Computed values

S at the fcc Ir Σ9 (114)[1-10] symmetric tilt GB, minimum-energy interstitial configuration, one solute per 1.25 nm² / DFT-r2SCAN (remark: this method missed its lab check) / solute binding energy relative to a substitutional site in bulk Ir, negative if bound -1.72 eV